r2SCAN with semicore states predicts that a Zn atom (bonded to 5 O at 1.94 to 2.29 Å) in glassy InGaZnO₄ (defect-free, quenched sample 5) (remark: such values missed their lab check; a learned potential made the glass) has a C_Q (e²qQ/h) of ⁶⁷Zn of 22.9 MHz.